Computed values

According to ωB97M-V/C-PCM//B3LYP-D4, the aqueous-phase hydrolysis of the Si-O linkage by water in the Si(OSiH3)2(OH)-OSiH3 cluster representing SiO2 (extra explicit H2O: 3, medium: pure water, mechanism: associative) (remark: this method missed its lab check) has an activation free energy at 25 °C (largest rise from the reactants or any earlier minimum) of 89.0 kJ/mol and a common logarithm of the transition-state theory (TST) rate per bond per second in pure water at 25 °C of -2.8.
At the r2SCAN + Boltzmann transport with a constant relaxation time level, cubic Ta3Al2C (P4132) (after r2SCAN structural relaxation) (remark: this method missed its lab check on Hall coefficients for a constant mean free path) shows a 295 K ordinary Hall coeff. (low field, − for electrons, + for holes) of -7.38 ×10⁻¹⁰ m³/C.
At the HSE06 on r2SCAN geometries level, an O atom (bonded to 3 In and 1 Ga; 3.24 Å from the defect) at interstitial H (charge -1; as H on metal; nearest metals In at 1.8 Å, In at 2.1 Å, In at 2.9 Å, In at 2.9 Å and In at 3.2 Å) in amorphous phase of In-Ga-Zn-O with 10:1:1 cation stoichiometry (remark: such values missed their lab check; a learned potential made the glass; usually not the lowest form at this charge) shows a ¹⁷O C_Q of 2.11 MHz.
According to r2SCAN-D4//ωB97X-D3(BJ), the gas-phase dissociative ionization e⁻ + TiCpF2 → TiF2⁺ + Cp + 2 e⁻ (remark: not checked against measurements) has a 0 K thermochemical threshold energy of 11.98 eV.
At the HSE06 + Boltzmann transport with a constant mean free path level, tetragonal SrAu2Ga2 (P4/nmm) (after r2SCAN structural relaxation) (remark: not checked against measurements) shows an orbital magnetoresistance with the field perpendicular to the current (three-axis average, field × mean free path = 100 T nm) of 2.7 %, an orbital magnetoresistance with the field perpendicular to the current (three-axis average, field × mean free path = 1000 T nm) of 75 %, an orbital magnetoresistance with field parallel to current (average of three axes, B times mean free path = 100 T nm) of 1.2 % and an orbital magnetoresistance with field parallel to current (average of three axes, B times mean free path = 1000 T nm) of 16 %.
At the HSE06 (relaxed in HSE06) level, N on O's site in amorphous InGaZnO4 (at an O site originally bonded to Ga at 1.85 Å, Ga at 1.86 Å, Zn at 2.11 Å) (remark: a learned potential made the glass; not checked against measurements, and a related check on crystals missed; one site in one model) shows a reaction energy for filling the oxygen vacancy with ½N2 (charge state 0 → -1, Fermi level at the CBM, negative if favorable) of 0.25 eV and a reaction energy for filling the oxygen vacancy with ½N2 (charge state +2 → -1, Fermi level at the CBM, negative if favorable) of 0.00 eV.
At the ωB97M(2)//PBE0-D3(BJ) level, the gas-phase reaction Se(NMe2) → Se + NMe2 (remark: not checked against measurements) shows a bond dissociation enthalpy at 298 K of 250.6 kJ/mol.
According to DD-PBE0 on HSE06 geometries, the Al_Si–H_i center in sinoite (Si2N2O) (charge +1, spin 1/2, about C1 symmetry, nucleus: N with 3 Si at 1.72 to 1.76 Å, 2.76 Å from the atom with the most spin) has a ¹⁴N isotropic hyperfine coupling constant of 4.93 MHz, a dipolar hyperfine coupling T of ¹⁴N (A∥ = A_iso + 2T) of 2.58 MHz, a CQ(¹⁴N) of -2.13 MHz and a ∫(ρ↑ − ρ↓) dV over the atom's Voronoi cell of 0.044 electrons.
According to PBEsol on rescaled r2SCAN geometries, a free-standing 0.76 nm thick (110) film of Cu (Fm-3m) (6 atomic layers, with 5.5 H atoms/nm² adsorbed in an ordered layer on the top face, 300 K, current along [001]) (remark: not checked against measurements) has a G_ball/W of 7.28 G₀/nm, a ballistic conductance per unit cross-sectional area of 0.746 ×10¹⁵ S/m², a ballistic conductance per unit area relative to bulk of 0.667, a conductivity relative to bulk at the same constant relaxation time of 0.584 and a ballistic conductance relative to the clean film along the same crystal direction of 0.704.
According to LAK on r2SCAN geometries, a Zn atom (neighbours O at 1.91, 1.95, 1.95 and 1.99 Å; nearest metal Zn at 2.86 Å; 6.14 Å from the defect) at an O vacancy holding one H (charge 0; as H on metal; the missing O was bonded to 2 Ga; nearest metals Ga at 1.8 Å, Ga at 2.5 Å, Zn at 2.7 Å, Ga at 2.8 Å and Zn at 3.0 Å) in amorphous phase of In-Ga-Zn-O with 1:4:1 cation stoichiometry (remark: not checked against measurements; a learned potential made the glass; the isotropic part lacks core polarization; this form is never the stable one in HSE06) has an isotropic ⁶⁷Zn hyperfine coupling constant of 9.7 MHz, a smallest-magnitude principal value of the ⁶⁷Zn hyperfine tensor of 9.0 MHz, a zinc-67 principal hyperfine parameter A of intermediate magnitude of 9.2 MHz and a principal ⁶⁷Zn hyperfine coupling constant of largest magnitude of 11.0 MHz.
According to harmonic transition-state theory on rev-vdW-DF2, the reaction Rh(cod)* → Rh(cyclo[CH2CH2CHCHCH2CHCHCH])* + H* on Rh(211) (cod: 1,5-cyclooctadiene) (remark: this method missed its lab check on barriers) has a log10 of the forward rate constant in s⁻¹ at 200 °C of 8.2, a log10 of the forward rate constant in s⁻¹ at 300 °C of 8.9, a log10 of the forward rate constant in s⁻¹ at 400 °C of 9.4 and a log10 of the backward rate constant in site⁻¹ s⁻¹ at 300 °C and unit coverages of 6.1.
According to DD-RSH-CAM, N_i in beta-Ga2O3 has a closest nitrogen–oxygen distance, charge state +3 of 1.18 Å, a closest nitrogen–oxygen distance, charge state +1 of 1.21 Å and a closest nitrogen–oxygen distance, charge state 0 of 1.31 Å.
According to RPBE//rev-vdW-DF2, the reaction Al(iPr-amd)* → Al* + iPr-amd* on Al-terminated θ-CuAl2(001) (iPr-amd: N,N'-diisopropylacetamidinate) (remark: this method puts whole depositions too far uphill) has a surface reaction energy ΔE, each adsorbate in its own cell of -0.84 eV.
According to r2SCAN on HSE06 geometries, C on O's site next to P on Si's site in alpha-quartz SiO2 (P3221) (charge 0, spin 1/2, about C1 symmetry, nucleus: Si with 3 O at 1.62 to 1.63 Å and 1 C at 1.77 Å, 1.77 Å from the atom with the most spin) has a ∫(ρ↑ − ρ↓) dV over the atom's Voronoi cell of 0.017 electrons.
According to ωB97X-D3(BJ), the product complex of the gas-phase reaction Ru(C6H6)(chd) + Si(O)(OSiH3)3 → Ru(cyclo[CH2CHCHCHCHCH])(C6H6) + Si(OH)(OSiH3)3 (doublet; second reactant: a molecular model of a non-bridging oxygen, which is an Si-O radical; surface modeled: silica; chd: 1,3-cyclohexadiene) has a scissile C–H bond distance of 2.88 Å, a bond order (Mayer) of the C–H bond broken on going from reactants to products of 0.00, a d(O–H) for the bond formed by the reaction of 0.97 Å and a Mayer bond index of the O-H bond that the reaction creates of 0.84.
According to transition-state theory with Eckart tunneling on PW6B95-D3(BJ)//ωB97X-D3(BJ), the gas-phase reaction MoCl5 + SiH(OSiH3)3 → Mo(Si(OSiH3)3)Cl4 + HCl (second reactant: a molecular model of a hydride; surface modeled: silica) (remark: not checked against measurements; another of the model's groups binds in the highest saddle, which may lie too low) has a log10 k at 100 °C (high-pressure limit, k in cm³ molecule⁻¹ s⁻¹) of -23.8, a log10 k at 200 °C (high-pressure limit, k in cm³ molecule⁻¹ s⁻¹) of -22.2, a log10 k at 300 °C (high-pressure limit, k in cm³ molecule⁻¹ s⁻¹) of -21.1 and a log10 k at 400 °C (high-pressure limit, k in cm³ molecule⁻¹ s⁻¹) of -20.3.
According to r²SCAN, decohesion between adjacent (311) planes in cubic Si (Fd-3m) (bulk interplanar distance at the cut d = 0.41 Å) has a tensile stress across the cleavage plane when rigidly opened by 1.4 Å of 20.2 GPa, a tensile stress across the cleavage plane when rigidly opened by 1.9 Å of 7.35 GPa, a tensile stress across the cleavage plane when rigidly opened by 2.6 Å of 4.39 GPa and a tensile stress across the cleavage plane when rigidly opened by 3.6 Å of 0.63 GPa.
According to ωB97M-V//ωB97X-D3(BJ), S atom loss from gas-phase WS2⁻ to give WS⁻ (remark: not checked against measurements; a ground state's spin is unsure) has an energy change on dissociation at 0 K of 5.99 eV.
At the PBE0-D3(BJ)/SMD//B3LYP-D4 level, the aqueous reaction H2O + H10N6OSi4 (SMILES O[Si]12N[SiH]3N[SiH](N[SiH](N3)N1)N2) → H12N6O2Si4 (SMILES N[SiH]1N[SiH]2N[SiH](N1)N[Si](O)(O)N2) (1 mol dm⁻³ in pure water, undissociated forms, no explicit solvent) (remark: checked against only a few measurements) shows a reaction free energy at 25 °C of -87.7 kJ/mol.
According to HSE06, N_O in rutile GeO2 (charge 0, spin 1/2, about C2v symmetry, nucleus: O with 3 Ge at 1.86 to 1.91 Å, 2.89 Å from the atom with the most spin, mean of 2 alike) has a smallest-magnitude principal value of the ¹⁷O hyperfine tensor of 2.15 MHz, an oxygen-17 hyperfine interaction tensor eigenvalue with the middle absolute value of 2.59 MHz, a largest-magnitude principal value of the ¹⁷O hyperfine tensor of 3.13 MHz and a core contribution to the ¹⁷O Fermi contact term of -0.42 MHz.
At the r2SCAN-D4/SMD//B3LYP-D4 level, hydrolysis of Si(OSiH3)2F–OSiH3 (a cluster mimicking SiO2) at the Si–O bond promoted by NH3(aq) (with 3 extra explicit water molecules and 1 M etchant, via an associative route) (remark: this method missed its lab check; in ωB97M-V/SMD it lies below a neighboring minimum, so is no barrier from that side) shows a G(TS2, 2 H transfers) − G(separated reactants) at 25 °C of 37.5 kJ/mol and a ΔG(isolated reactants → TS3) at 25 °C with Si-O bond breaking and H transfer in TS3 of 45.9 kJ/mol.
At the LAK on r2SCAN geometries level, a Zn atom (neighbours O at 1.95, 1.96, 1.98 and 2.04 Å; nearest metal Zn at 2.74 Å; 3.92 Å from the defect) at an O vacancy holding one H (charge 0; as H on metal; the missing O was bonded to 4 Zn; nearest metals Zn at 1.7 Å, Zn at 1.8 Å, Zn at 2.3 Å, Zn at 3.2 Å and Zn at 3.4 Å) in amorphous oxide of In and Zn in the atomic ratio 1:2 (remark: not checked against measurements; a learned potential made the glass; the isotropic part lacks core polarization; this form is never the stable one in HSE06) shows an isotropic ⁶⁷Zn hyperfine coupling constant of -9.7 MHz, a smallest-magnitude principal value of the ⁶⁷Zn hyperfine tensor of -5.3 MHz, a zinc-67 principal hyperfine parameter A of intermediate magnitude of -11.6 MHz and a principal ⁶⁷Zn hyperfine coupling constant of largest magnitude of -12.2 MHz.
According to CCSD(T)//ωB97X-D3(BJ), the gas-phase reaction e + AgCl(NH3) → Ag(NH3) + Cl⁺ + 2e (remark: not checked against measurements) has a 0 K thermochemical threshold energy of 17.10 eV.
At the optB88-vdW//rev-vdW-DF2 level, CHNH(ads) → CH(ads) + NH(ads) on C54-phase TiSi2(111) with Si termination (remark: not checked against measurements) shows a surface reaction energy ΔE, each adsorbate in its own cell of -0.39 eV.
According to rev-vdW-DF2 with HSE06 band edges, C_Ta in B-Ta2O5 (C2/c) (chemical potentials referenced to the elemental phases) (remark: not checked against measurements) has a midgap formation energy of 7.67 eV and a thermodynamically stable charge state at EF = E_VBM + Eg/2 of -1 e.
At the r²SCAN level, an O atom (bonded to 2 In and 1 Ga; 2.85 Å from the defect) at an O vacancy (charge 0; the missing O was bonded to 2 In and 1 Ga; nearest metals Ga at 1.7 Å, In at 1.9 Å, In at 2.0 Å, Ga at 3.7 Å and In at 3.7 Å) in amorphous oxide of In and Ga in the atomic ratio 1:1 (remark: not checked against measurements; a learned potential made the glass; the structure isn't a minimum in HSE06; with the core hole its sign may differ) shows a ΔEB(O 1s, initial state) with respect to the pristine-film O average of -0.09 eV and an initial-state chemical shift of the O 1s XPS binding energy from the same atom's defect-free value of 0.08 eV.
At the r2SCAN+rVV10 level, a pseudomorphic Fe film on Ir(111) (remark: this method missed its lab check on wetting) shows a per-atom energy of deposited monolayer 1 relative to the unstrained bulk metal (negative if the film wets the substrate) of -0.04 eV, an energy per atom to add ML 2, referenced to strain-free bulk metal of -0.02 eV, an energy per atom to add ML 3, referenced to strain-free bulk metal of 0.14 eV, a first-monolayer wetting energy per unit area relative to the bulk metal (negative = wetting) of -0.10 J/m^2, an adsorption energy per atom of the first monolayer, free-atom reference (positive = exothermic) of 4.92 eV and a subsurface burial energy of the first monolayer, per atom (negative if burial is favored) of -0.35 eV.
According to HSE06 on r2SCAN+rVV10 geometries, titanium-doped tetragonal-phase Hf0.5Zr0.5O2 (P42/nmc), doping level 6.25% of cation sites (relaxed lattice parameters and positions (zero stress), one Hf15Zr15Ti2O64 SQS, no configurational averaging) (remark: not checked against measurements) has a calculated Eg (counting any defect levels) of 5.2 eV.
According to PBEsol on rescaled r2SCAN geometries, a freestanding (001) thin film (t = 1.95 nm) of tetragonal WSi2 (I4/mmm) ([110] transport at 300 K, 15 atomic layers, two Si-terminated surfaces with an as-cut outer Si–W interlayer distance of 1.29 Å) (remark: not checked against measurements) has a Sharvin conductance per width GSh/W at a Fermi-level offset of -0.2 eV of 9.16 G₀/nm, a Sharvin conductance per width GSh/W at a Fermi-level offset of -0.1 eV of 7.49 G₀/nm, a Sharvin conductance per width GSh/W at a Fermi-level offset of +0.1 eV of 7.84 G₀/nm and a Sharvin conductance per width GSh/W at a Fermi-level offset of +0.2 eV of 10.2 G₀/nm.
According to rev-vdW-DF2//r2SCAN+rVV10, the ligand transfer O* + COF2 → O-COF* + F*, which hands F to a top Mo atom (originally bonded to 6 O) on bare α-MoO3(010) (1.29 nm² cell) (remark: not checked against measurements; the slab may be too thin) has a ΔE‡ relative to the adsorbed state of 1.45 eV, a TS energy relative to separated reactants of 1.27 eV, an Eb,rev of 1.01 eV and a highest overall barrier between any state and a later state on the energy profile of 1.45 eV.
At the RPBE on r2SCAN+rVV10 geometries level, single Ru atom on freestanding pristine monolayer PtS2 in the 1T phase (remark: not checked against measurements; may not be converged; assumes that the spin changes freely) shows a through-sheet diffusion barrier from the deepest site of 2.16 eV.
At the HSE06 on r2SCAN+rVV10 geometries level, Si-for-Hf substitution at the (100)-plane 180° ferroelectric domain wall in o-phase (Pca2_1) Hf0.5Zr0.5O2 (with the tetragonal pattern reversed and the polar layers in register, cations ordered in planes that alternate along c, charge 0, defect at (0, 0, 0) of the non-polar parent's cell, one defect per 51 Å² of wall, wall moving with oxygen crossing the cation plane) (remark: not checked against measurements) shows a clean-wall barrier for an equal wall area of 0.106 eV.